[LAK] SrCdAl2Sb (space group P3m1): average DOS within approximately ±0.4 eV of the Fermi level = 0.263 states/eV per atom
[DFT-r2SCAN] SrCaIr3O8 (space group R3m), N substituting for O (site 3 of 4), 1 in 16: average DOS within approximately ±0.4 eV of the Fermi level = 0.434 states/eV per atom
[DFT-PBEsol] ordered Cu2Sb0.5As0.5 (space group P4mm), Si substituting for As, 1 in 4: average DOS within approximately ±0.4 eV of the Fermi level = 0.296 states/eV per atom
[LAK] Zr3CN2 (space group Immm): average DOS within approximately ±0.4 eV of the Fermi level = 0.267 states/eV per atom
[DFT-PBEsol] NbWS2Se2, neutral Se antisite on the S site (next to 1 Nb and 2 W) in a sheet, 36-atom cell: average DOS within approximately ±0.4 eV of the Fermi level = 0.478 states/eV per atom
[DFT-PBE] Nb3Co8 (space group C2/m): average DOS within approximately ±0.4 eV of the Fermi level = 1.168 states/eV per atom, spin polarization P close to the Fermi level = -39.99 %, largest on-site spin moment = 0.982 Bohr magnetons
[revPBE] ScCu2 (space group I4/mmm): average DOS within approximately ±0.4 eV of the Fermi level = 0.397 states/eV per atom
[PBE+D3(BJ)] TiMoSe4 (space group P-6m2), As substituting for Se (next to 3 Mo), 25% As: average DOS within approximately ±0.4 eV of the Fermi level = 0.657 states/eV per atom
[DFT-r2SCAN] pyrite-type ruthenium ditelluride, In substituting for Ru, 12.5% In: average DOS within approximately ±0.4 eV of the Fermi level = 0.291 states/eV per atom
[DFT-PBE] RuCo3Si4 (space group R3): average DOS within approximately ±0.4 eV of the Fermi level = 0.513 states/eV per atom, spin polarization P close to the Fermi level = -27.50 %, largest on-site spin moment = 0.298 Bohr magnetons
[GFN1-xTB (tight binding)] Si7C (space group Amm2), neutral Si vacancy (site 2 of 5), 32-atom cell: average DOS within approximately ±0.4 eV of the Fermi level = 0.247 states/eV per atom
[rev-vdW-DF2] ordered NbWSe2.5Te1.5 (space group P3m1): average DOS within approximately ±0.4 eV of the Fermi level = 0.436 states/eV per atom
[SCAN] germanium-IV: average DOS within approximately ±0.4 eV of the Fermi level = 0.174 states/eV per atom
[RPBE] ordered Hf0.5Ti0.5Si2 (space group Amm2), Ta substituting for Hf, 1 in 9: average DOS within approximately ±0.4 eV of the Fermi level = 0.294 states/eV per atom
[rSCAN] Nb (space group Im-3m), neutral Nb vacancy, 32-atom cell (remark: doubtful): average DOS within approximately ±0.4 eV of the Fermi level = 1.217 states/eV per atom
[PBE+D3(BJ)] Sn2SSe2Te (space group P3m1): average DOS within approximately ±0.4 eV of the Fermi level = 0.255 states/eV per atom
[DFT-r2SCAN] Si3C (space group P-4m2), As substituting for Si (next to 2 C), under +1.2% of biaxial strain in the (001) plane, 1 in 24: average DOS within approximately ±0.4 eV of the Fermi level = 0.111 states/eV per atom
[RPBE] ScGaN2 (space group P4/mmm): average DOS within approximately ±0.4 eV of the Fermi level = 0.024 states/eV per atom
[DFT (LDA)] ZrMoN2 (space group P-6m2), neutral H at an interstitial site, 32-atom cell: average DOS within approximately ±0.4 eV of the Fermi level = 0.418 states/eV per atom
[r2SCAN+SOC] WTiCAl (space group R3m), neutral Ti vacancy, 28-atom cell: average DOS within approximately ±0.4 eV of the Fermi level = 0.443 states/eV per atom
[RPBE] Mo (molybdenum): average DOS within approximately ±0.4 eV of the Fermi level = 0.670 states/eV per atom
[rev-vdW-DF2] Rb2PdAgF6 (space group I4/mmm), neutral Rb vacancy, 30-atom cell: average DOS within approximately ±0.4 eV of the Fermi level = 0.244 states/eV per atom
[DFT-PBEsol] ordered Zr0.4Ti0.6N (space group C2/m): average DOS within approximately ±0.4 eV of the Fermi level = 0.400 states/eV per atom
[LAK] ZrN (zirconium nitride) (space group P63/mmc), under +0.8% of biaxial strain in the (0001) plane: average DOS within approximately ±0.4 eV of the Fermi level = 0.243 states/eV per atom